First-principles data

Compound  System  Theory  Remark  Stable charge state at the VBM of amorphous InGaZnO₄ [e]  Charge state of lowest formation energy at the conduction band minimum of amorphous InGaZnO₄ [e]
interstitial In near the interface of amorphous SiO2 on amorphous InGaZnO4 (model 2)  3.7 Å into the amorphous SiO2 from interface 2, bonded to 4 O at charge +3, bonded to 1 O at charge +1  TASK  one site in one model; shallow levels aren't counted; includes a wider rearrangement of the stack  3  1